phonons alone in r2SCAN, at 300 K predicts that Hg₂MgEr in Fm3̄m, cubic has an electron mean free path λ at 300 K (r2SCAN) of 14.3 nm.
r2SCAN+rVV10 predicts that Al₂MgSc in P4₂/mmc, tetragonal has a mean atomic volume of 18.5 A^3/atom.
HSE06+D3 predicts that AgAlGeTe4 in I-4 has a computed energy band gap of 0.95 eV.
optB86b-vdW gives IrBa₂Na in Cmcm, orthorhombic an E_f of -0.03 eV per atom.